{"compound": "the gas-phase abstraction Ti(CH3)2Cp2 + Cl → Ti(CH2)(CH3)Cp2 + HCl", "method": "transition-state theory with Eckart tunneling on PBE0-D3(BJ)//ωB97X-D3(BJ)", "remark": "not checked against measurements; in ωB97M-V at 300 °C it's limited by collisions, so only an upper bound; overstated, as the saddle lies below the reactants", "log10 of the high-pressure-limit rate constant (cm³ molecule⁻¹ s⁻¹) at 100 °C": -9.4, "log10 of the high-pressure-limit rate constant (cm³ molecule⁻¹ s⁻¹) at 200 °C": -9.3, "log10 of the high-pressure-limit rate constant (cm³ molecule⁻¹ s⁻¹) at 300 °C": -9.3, "log10 of the high-pressure-limit rate constant (cm³ molecule⁻¹ s⁻¹) at 400 °C": -9.3}
{"compound": "wurtzite-structure ZnO with 33.3% of its cation sites occupied by Mn", "system": "stress-free, Zn32Mn16O48 SQS supercell, one configuration", "method": "DFT (r2SCAN)", "remark": "the same calculation in HSE06 missed its lab check; an electronic state is unsure; a structure has almost no gap, so the k-mesh may be too coarse", "calculated E_g (counting any defect levels) [eV]": 0.01}
{"compound": "α-cristobalite SiO2(101) surface with 4.9 single silanol groups per nm²", "system": "band of the Si-O stretch of OH bonded to Si and Zn (one mode per cell) at the reacting site after the step Zn-O-H* + Hf(NMe2)4 → Zn-O-Hf(NMe2)3* + HNMe2 (earlier: ZnMe2 binds at O-H and loses Me as CH4, then H2O replaces the grafted group's Me with OH, releasing CH4), computational cell 1.6 nm² in area", "method": "DFT (PBEsol)", "remark": "not checked against measurements; the product may have lower forms; rough, from few k-points", "sum of the two in-plane components of the infrared intensity per cell [km/mol]": 190}
{"compound": "heavily selenium-doped In2O3 (Ia-3) with 6.25% indium-site substitution (1.9×10²¹ cm⁻³)", "system": "neutral dopant in a periodic supercell, site coordinated by 6 O, undoped r2SCAN lattice parameters, site symmetry 1, without SOC", "method": "HSE06 on r²SCAN geometries", "remark": "not checked against measurements; another form is close in energy, and other methods may prefer it", "calculated Ē_IB − E_VBM of the lowest in-gap impurity band [eV]": 0.08, "calculated lower edge of the lowest in-gap impurity band relative to the VBM [eV]": 0.05, "calculated lowest gap impurity band, upper edge above the VBM [eV]": 0.12, "filling of the first impurity band in the gap [%]": 100, "Se character of the lowest in-gap impurity band [%]": 0.0, "share of the lowest impurity band in the gap residing on Se's neighboring atoms [%]": 31}
{"compound": "c-elemental silicon", "system": "interstitial H neighboring a substitutional Te impurity, ground-state configuration in each charge state", "method": "hybrid DFT (HSE06)", "ΔE_f (q = +1, E_F = E_VBM) at a hydrostatic volume change ΔV/V_0 = -1.5% [meV]": 146, "ΔE_f (q = +1, E_F = E_VBM) at a hydrostatic volume change ΔV/V_0 = +1.5% [meV]": -144, "strain-induced change in formation energy of the defect in charge state +1 with the Fermi level at the valence band maximum, most favourable orientation, (001) biaxial strain of -2% [meV]": 331, "strain-induced change in formation energy of the defect in charge state +1 with the Fermi level at the valence band maximum, most favourable orientation, (001) biaxial strain of +2% [meV]": -81, "strain-induced shift in formation energy for the lowest-energy defect orientation, uniaxial stress along [110], -1% strain, q = +1, E_F = E_VBM [meV]": 118, "strain-induced shift in formation energy for the lowest-energy defect orientation, uniaxial stress along [110], +1% strain, q = +1, E_F = E_VBM [meV]": -31}
{"compound": "Ti interface diffusion at the Cu(111) ∥ β-Si3N4(0001) CSL interface", "system": "periodic interface cell with 9:1 surface cells, 0° between the lattices, Si3N4 strain -0.3% × -0.3%", "method": "RPBE", "remark": "the same calculation in r2SCAN missed its lab check; an idealized interface", "substitutional Ti energy relative to the most stable Ti site there [eV]": 0.00, "excess energy of the Ti_Cu–V_Cu defect complex over the most favorable Ti state there [eV]": 0.23, "energy difference between the Ti interstitial or interstitialcy and the most stable state of Ti there [eV]": 0.51}
{"compound": "reaction Ru(cod)(CO)3* → Ru(CO)3* + cod* on Ru(0001) precovered with 1.3 cod per nm²", "system": "1.59 nm² cell, cod: 1,5-cyclooctadiene", "method": "optB88-vdW//rev-vdW-DF2", "remark": "the same calculation in rev-vdW-DF2 missed its lab check on clean surfaces' barriers; an adsorbed state may be short-lived; only an estimate, as no saddle converged", "energy barrier for the surface reaction from the adsorbed initial state [eV]": 2.83}
{"compound": "gaseous FeOCl2", "system": "name: dichlorooxoiron", "method": "binary-encounter-Bethe (BEB) theory on G0W0 levels//ωB97X-D3(BJ)", "remark": "not checked against measurements", "peak total electron-impact ionisation cross-section [Å²]": 11.1, "position of the maximum in the electron ionisation cross-section [eV]": 83}
{"compound": "Si2Cl6 adsorbed on Mo/Si-terminated tetragonal MoSi2(110)", "method": "rev-vdW-DF2", "d_min(Cl–Mo), adsorbate Cl to surface Mo [Å]": 2.58, "d_min(Si–Mo), adsorbate Si to surface Mo [Å]": 2.58, "shortest bond from adsorbate Si to surface Si [Å]": 2.91, "longest Cl-Si bond length in the adsorbate [Å]": 2.44, "Si–Si bond length in the adsorbate [Å]": 2.40}
{"compound": "N2H4* → 2 NH2* on N(CH3)2-precovered Mo(321) (3.6 N(CH3)2/nm²)", "system": "slab area 1.11 × 10⁻¹⁴ cm² per cell", "method": "r²SCAN+rVV10//rev-vdW-DF2", "remark": "the same calculation in rev-vdW-DF2 missed its lab check on clean surfaces' barriers", "energy barrier for the surface reaction from the adsorbed initial state [eV]": 0.50, "reverse activation energy relative to the separately adsorbed products [eV]": 4.02, "transition-state energy relative to that on the clean surface, both referenced to the gas phase [eV]": 1.03}
{"compound": "face-centered cubic platinum", "system": "monovacancy neighboring a substitutional Pd impurity, lowest-energy structure on the migration pathway", "method": "DFT (PBEsol)", "remark": "a rival form or path lies close; this method missed its lab check", "lowest principal value of the force dipole tensor (positive when it dilates the crystal) [eV]": -13.2, "second-largest principal component of the elastic dipole tensor (positive if the defect expands the lattice) [eV]": -13.2, "highest principal component of the elastic dipole tensor, P_max (positive for expansion of the host) [eV]": -13.1}
{"compound": "tetragonal SrTiO3", "space_group": "I4/mcm", "system": "Pd on Ti's site, charge -1, spin 1/2, about C1 symmetry, nucleus: O with 1 Ti at 1.94 Å, 1 Pd at 1.99 Å and 4 Sr at 2.62 to 2.89 Å, 1.99 Å from the atom with the most spin", "method": "PBEsol on HSE06 geometries", "remark": "some of the distortion may be the host's own", "¹⁷O A_iso [MHz]": -15.3, "¹⁷O anisotropic HFCC A_aniso (A∥ = A_iso + 2A_aniso) [MHz]": -2.90, "quadrupolar coupling constant χ of oxygen-17 [MHz]": -5.84, "atomic spin population (Voronoi partitioning) [electrons]": 0.016}